PET-MAD-S 1.6+D3(BJ) (machine-learned potential) run on SrAg2TeS (space group Cmcm) (remark: doubtful: the cell and its end members may not have kept one structure) finished: energy of mixing from SrAg2Te2 and SrAg2S2 in the I4/mmm structure = 25.50 meV/atom